crystal; space group; theory; remark; Debye temperature (elastic) [K]
CdZrNi₂; #123; GAM; -; 329.1
TaZnGaSi; #119; HISS; -; 430.1
ZrTa; P4/nmm; HSE06 hybrid DFT; -; 272.6
Pb₃CdSe₃Te; #160; optB88-vdW; -; 168.6
Ti₂MoSi₆; #21; r2SCAN meta-GGA; -; 752.5
Cs₂NaAsBr₂Cl₄; #139; MACE-MPA-0 (machine-learned potential); -; 176.0
ordered Mg₀.₁₂₅Zn₀.₈₇₅S₀.₅Se₀.₅; #156; DFT (PBEsol); -; 300.8
BaSrCaB₂O₆; #8; SevenNet-0 (machine-learned potential); -; 399.8
CaRuGa₂; #123; DFT (PBEsol); -; 373.4
CaSnTeO₆; #149; DFT (PBEsol); -; 434.7
ordered LiSn₀.₅Ge₀.₅Te₂; #42; DFT (PBEsol); doubtful: it relaxed to a cell whose proportions differ from the given one's by over 8%; 148.7
dicesium pentafluoroaluminate (Cs₂AlF₅); #123; DFT (PBEsol); -; 240.7
NaLiMgTe₂; #156; DFT (PBEsol); -; 208.0
BaCuYSe₃; #11; DFT (PBEsol); -; 250.8
Tl4H4TeSe3; P1; rVV10; -; 113.5
Be₂Zn₃Se₄Te; #44; DFT (PBEsol); -; 308.6
Ca2Fe2Ge2C; C2/m; DFT (PBEsol); -; 437.6
Hf3TaCN3; Immm; DFT (PBEsol); -; 529.5
ordered InP₀.₄As₀.₆; #8; PET-OMAD-S (machine-learned potential); -; 253.1
ordered SrMgZnSi₁.₅Ge₀.₅; #5; DFT (PBEsol); -; 366.8
Ti₂TaBi; #123; r2SCAN meta-GGA; -; 314.5
Ru2CuAl; P4/mmm; DFT-LDA; -; 485.8
Be2ZnCdTe4; Pm; DFT (PBEsol); -; 243.9
SrIn₄AgPd₂; #71; DFT (PBEsol); -; 220.1